Calculated properties

At the r2SCAN+SOC level, the (110) surface of ScZrN2 [P4/mmm] (9.0 Å film) shows an average DOS within approximately ±0.2 eV of the Fermi level of 0.182 states/eV per atom.

At the r²SCAN level, V₂MoO₆ [P4₂/mnm] shows an average DOS within approximately ±0.4 eV of the Fermi level of 0.604 states/eV per atom.

At the PET-OMAD-S (machine-learned potential) level, the Ta(Sc) defect (8-fold site) in YSc₄Ir₅ [P4/mmm] (substituted fraction x = 1/16) shows a ΔE_sub of 0.88 eV.

According to r²SCAN, the neutral Pt(Ag) defect in Pt₂AgS₃ [P-3m1] (simulation box of 36 atoms) has an average outward relaxation of the first-neighbor shell around the defect of -0.135 Å and a maximum atomic displacement in the host lattice of 0.190 Å.

According to HSE06, a Sr₆RhGa₂(10-10) slab [P-62m] (7.6 Å slab) has an average DOS within approximately ±0.2 eV of the Fermi level of 0.747 states/eV per atom.

At the BEEF-vdW level, the Mg(In) defect (next to 1 As and 3 Sb) in ordered In₀.₅Al₀.₅As₀.₅Sb₀.₅ [P3m1] (substituted fraction x = 1/8) shows a ΔE_sub of -0.36 eV.

At the r2SCAN+rVV10 level, the neutral Fe(Si) defect in ordered Mn₂FeGe₀.₅Si₀.₅ [P-4m2] (simulation box of 32 atoms) shows an average DOS within approximately ±0.4 eV of the Fermi level of 0.684 states/eV per atom, a spin polarisation of the electronic states near the Fermi level of -3.91 %, a net spin magnetisation per cell of 67.61 μ_B and a maximum site-projected spin moment of 3.349 μ_B.

According to OFR2, CrIr₃ [Pmmn] has a calculated band gap of 0.00 eV.

According to HSE06, PtNi₂Cu₃ [P-6m2] has a calculated band gap of 0.00 eV.

According to HSE06, the (10-11) surface of Ti3In2 [R-3m] (3.9 Å film) (remark: doubtful) has an electron work function of 4.02 eV.

According to r²SCAN, the neutral V(O) defect (2-fold site) in ScNiAlO₄ [Imma] (28-atom supercell, referenced to the pure elements) (remark: not the ground state) has a formation enthalpy of 5.96 eV.

According to HSE06, a TlInF₃(100) slab [I4/mmm] (6.5 Å slab) has a calculated direct band gap of 3.185 eV.

At the r²SCAN level, Ga6Se3S2 [C2/m] shows an average DOS within approximately ±0.4 eV of the Fermi level of 0.309 states/eV per atom.

According to GGA-PBEsol, a NiCu₆(001) slab [C2/m] (15.0 Å slab) has an average nearest-neighbor distance of 2.474 Å, a film thickness (nucleus to nucleus) of 13.73 Å and a shortest interatomic distance of 2.448 Å.

At the GGA-PBEsol level, a TbHO₂(010) slab [P2₁/m] (7.3 Å slab) shows a maximum site-projected spin moment of 5.836 μ_B.

According to r2SCAN+rVV10, a Ni₂Cu(001) slab [C2/c] (10.1 Å slab) (remark: doubtful: it includes the strain energy of another functional's geometry) has a surface energy per unit area of 2.17 J m⁻².